Simulation summary

When La3Ag2N in Cmmm is calculated with r2SCAN meta-GGA, the nearest-neighbour La–N distance is 2.58 Å and the d_NN(Ag–Ag) is 2.89 Å.